Calculated properties

[HSE06] CaThSbAs (space group R3m): formation energy = -1.34 eV/atom
[PBEsol] cubic SiP₃ (space group Im3̄m): net magnetization = 0.00 μB/atom
[anisotropic Eliashberg theory in r²SCAN] cubic KW₂O₆ (space group Fm3̄m): r2SCAN superconducting critical temperature from the anisotropic Eliashberg equations = 0.0 K
[r²SCAN] orthorhombic Zr₃CTe (space group Cmcm): calculated energy gap = 0.00 eV
[r²SCAN+rVV10] TaNbSe2S4 (space group P21/m): spin polarization of the current (negative for minority spin) = 0.0 %, square root of the Fermi-surface average of v_F² = 2.46 10⁵ m/s, ħω_p (minimum over directions) = 0.70 eV, ρλ = 47.5 10⁻¹⁶ Ω m², minimum ρλ over the transport axes = 20.0 10⁻¹⁶ Ω m², ρλ figure of merit along the least favorable axis = 243.7 10⁻¹⁶ Ω m²
[r²SCAN+rVV10] trigonal LuCuSe₂ (space group P3m1): crystallographic density Dx = 7.52 g/cm3, cohesion energy = 4.88 eV/atom; vs experiment: LuCuSe2 (trigonal, P-3): density 7.35 g/cm³ (X-ray)
[r²SCAN+rVV10, for the best-conducting or the mean polarisation] tetragonal Na₇TlSe₂ (space group I4/mmm): lowest plasmon excitation energy (polarization-averaged or polarized along the best-conducting direction) = 1.55 eV
[HSE06] orthorhombic K₂PtTe (space group Cmcm): calculated min. direct gap = 0.74 eV
[r²SCAN] SbS2 (space group C2/m): formation energy = -0.23 eV/atom
[r²SCAN+rVV10, for one domain at 0 K] monoclinic SrSnP₂Se₆ (space group P2₁): magnitude of d33 along [001] = 0.0 pC/N
[r²SCAN+rVV10] rhombohedral ZnBN (space group R3̄m): energy width ΔE of the transparent range above the lowest plasmon resonance = 0.00 eV, hyperbolic bandwidth = 0.85 eV, C* = 10, L* = 68, a* value = 5, CIE 1976 colour parameter b* = -9
[Boltzmann equation in PET-MAD, on a structure that the potential relaxed and DFT didn't] orthorhombic rubidium monophosphide (space group P2₁2₁2₁), temperature: 300: orientationally averaged κph at T = 300 K from the BTE with MLIP force constants = 0.46 W/m-K, BTE-calculated κ_latt in the direction of easiest heat flow at 300 K (ML interatomic potential) = 0.76 W/m-K, phonon thermal conductivity κph in the direction where it is lowest, from the Boltzmann equation with an ML potential at 300 K = 0.30 W/m-K, κL,max/κL,min at 300 K (MLIP, BTE) = 2.56, isotopically pure mean κL at 300 K (MLIP, BTE) = 0.46 W/m-K, mean frequency-normalised phonon linewidth at 300 K from MLIP-based Boltzmann transport = 5.3 %
[LDA] Tc2Pt2B (space group P3m1): 58.4 nm reflectivity calculated with time-dependent DFT = 32.2 %, 30.4 nm reflectivity calculated with time-dependent DFT = 1.85 %, TD-DFT optical penetration depth δp at λ = 58.4 nm = 4.2 nm, TD-DFT optical penetration depth δp at λ = 30.4 nm = 9.8 nm
[r²SCAN+rVV10, averaged at 300 K] rhombohedral In₂ONCl (space group R3̄m): avg. mh* = 2.17 m_e
[r²SCAN] hexagonal TiCoB (space group P6̄2m): net magnetization = 0.00 μB/atom
[r²SCAN, for the best-conducting or the mean polarisation] SrCaCu4As4 (space group P4mm) (remark: above a zero of ε1 at 1.98 eV that is too damped to count): lowest plasmon excitation energy (polarization-averaged or polarized along the best-conducting direction) = 15.06 eV
[r²SCAN+rVV10] rhombohedral Hf₂NCl₂ (space group R3̄m): formation energy = -1.86 eV/atom
[HSE06+D3] rhombohedral Ge₂TeSe (space group R3̄m): calculated energy gap = 0.32 eV
[HSE06] orthorhombic Mn₃SeS₂ (space group Immm): calculated energy gap = 2.54 eV
[PBEsol] Sr2ScAsO6 (space group I4/m): calculated energy gap = 3.32 eV
[HSE06] GaSe (space group Pnnm): calculated min. direct gap = 2.21 eV, crystallographic density Dx = 4.64 g/cm3, energy above the convex hull of competing phases = 95 meV atom⁻¹; vs experiment: GaSe (mixed γ-ε): smallest direct gap 2.13 eV (single crystal, 1.5 K, at zone centre, mixed γ-ε stacking, exciton series fit); GaSe (phase not stated): density 5.03 g/cm³ (298 K)
[rev-vdW-DF2] tetragonal lead diiodide (space group P4₂/nmc): formation energy = -0.53 eV/atom; vs experiment: PbI2 (CdI2 type, P-3m1): formation enthalpy -41.85 kcal/mol, or -0.6049 eV/atom (298 K)
[r²SCAN+U] Li2VO(P2O7) (space group P21/c): largest atomic magnetic moment = 0.73 Bohr magnetons, saturation magnetization = 0.00 T, magnetic energy difference ΔE = E_other − EFM (lowest-energy other order) = -1 meV per magnetic atom
[PBE] orthorhombic KCuZrS₃ (space group Cmcm): valence-band DOS effective mass = 1.334 m_e, splitting between the top two valence bands at the VBM = 0.32 eV